We ran RPBE on rescaled r2SCAN geometries on an unsupported (10-11) film with a thickness of 2.9 nm, made of Ti (P63/mmc) (26-atomic-layer slab, Ti-terminated on both sides with an unrelaxed first interlayer spacing of 0.37 Å) (remark: this method missed its lab check on elements' work functions) and found that its work function Φ is 3.91 eV.
We ran r2SCAN+rVV10 on one rhenium atom on an unsupported 1T-TiS2 monolayer with two sulfur vacancies, one on each side, at the closest possible distance (adatom binding site, substrate supercell of 46 atoms) and found that its φ on the metal-atom side is 5.45 eV.
When an unsupported Ø 0.47 nm nanowire with [010] axial orientation, made of PdSi (Pnma) (4 atoms/cell, cell formula Pd2Si2) is calculated with PBEsol on rescaled r2SCAN geometries (remark: this method missed its lab check on elements' work functions; counted from a Fermi level inside its gap), the work function Φ is 4.63 eV.
When an unsupported (10-10) film with a thickness of 1.2 nm, made of TaSi2 (P6222) (17-layer slab, Si-terminated on both sides, outermost Si–Si interlayer spacing 0.66 Å before relaxation) is calculated with RPBE on rescaled r2SCAN geometries (remark: this method missed its lab check on elements' work functions), the work function Φ is 4.39 eV.
When a free-standing 1.36 nm diameter [110] nanowire of ScAl (Pm-3m) (36 atoms per repeat, as Al18Sc18) is calculated with RPBE on rescaled r2SCAN geometries (remark: this method missed its lab check on elements' work functions), the work function Φ is 3.43 eV.
We ran DFT-r2SCAN on an unsupported (112) film with a thickness of 0.94 nm, made of Al3Hf (I4/mmm) (D0_22 structure, 4 atomic layers thick) (remark: this method missed its lab check on elements' work functions) and found that its work function Φ is 4.15 eV.
We ran DFT-r2SCAN on an unsupported (101) film with a thickness of 0.75 nm, made of CuAl2 (I4/mcm) (12 atomic layers thick, terminated on each side by Al 0.34 Å above the next Cu plane before relaxation, ordered top-side N adsorption at 4.3×10¹⁴ atoms/cm²) (remark: this method missed its lab check on elements' work functions; partly reconstructed from the ideal cut) and found that its (Φ_top + Φ_bottom)/2 is 4.38 eV.
When an unsupported (001) film with a thickness of 1.42 nm, made of Os2Al3 (I4/mmm) (10 atomic planes, both surfaces ending in Al 1.26 Å above the adjacent Os plane as cut) is calculated with DFT-r2SCAN (remark: this method missed its lab check on elements' work functions), the work function Φ is 3.23 eV.
When an unsupported (110) film with a thickness of 1.14 nm, made of WSi2 (I4/mmm) (slab of 5 atomic layers, ordered O adlayer (5.6 atoms/nm²) on the top surface) is calculated with DFT-r2SCAN (remark: this method missed its lab check on elements' work functions), the (Φ_top + Φ_bottom)/2 is 4.50 eV.
When the clean ZrN(100) surface after uptake of 7.2 H atoms/nm² (surface unit cell of 0.84 nm²) is calculated with RPBE//r2SCAN+rVV10 (remark: a rebuilt layer, which a real surface needn't reach), the WF is 4.00 eV and the Δφ vs. the unmodified surface is 1.88 eV.
When an unsupported (110) film with a thickness of 1.69 nm, made of Al2Sc (Fd-3m) (13 atomic planes thick, aluminum outermost on each side) is calculated with DFT-r2SCAN (remark: this method missed its lab check on elements' work functions), the work function Φ is 4.41 eV.
When a free-standing 0.61 nm thick (110) film of Mo3Al (Pm-3n) (7 atomic layers, both faces Mo-terminated and cut 0.87 Å above the next Al layer) is calculated with DFT-r2SCAN (remark: this method missed its lab check on elements' work functions; magnetic here, unlike the bulk, perhaps spuriously), the work function Φ is 3.79 eV.
We ran DFT-r2SCAN on an unsupported (110) film with a thickness of 1.06 nm, made of AuAl2 (Fm-3m) (5-atomic-layer-thick film) (remark: this method missed its lab check on elements' work functions) and found that its work function Φ is 4.66 eV.
When an unsupported Ø 1.05 nm nanowire with [10-10] axial orientation, made of Re (P63/mmc) (28-atom repeat unit) is calculated with PBEsol on rescaled r2SCAN geometries (remark: this method missed its lab check on elements' work functions), the work function Φ is 4.54 eV.
We ran rev-vdW-DF2 on an adlayer of Cp on Al-terminated NiAl(100) (1.49 nm² cell) and found that its electron work function at a surface coverage of 0.7 nm⁻² is 4.03 eV, its mean net charge per adsorbate from Bader analysis, coverage 0.7 per nm² is -2.02 e, its electron work function at a surface coverage of 1.3 nm⁻² is 3.90 eV, its mean net charge per adsorbate from Bader analysis, coverage 1.3 per nm² is -2.02 e, its electron work function at a surface coverage of 2.0 nm⁻² is 3.79 eV and its mean net charge per adsorbate from Bader analysis, coverage 2.0 per nm² is -2.02 e.
When the clean Ta(110) surface after uptake of 13.0 O atoms/nm² (surface unit cell of 0.92 nm²) is calculated with rev-vdW-DF2//r2SCAN+rVV10 (remark: r2SCAN+rVV10 missed its lab check on level shifts), the WF is 5.09 eV and the Δφ vs. the unmodified surface is 0.16 eV.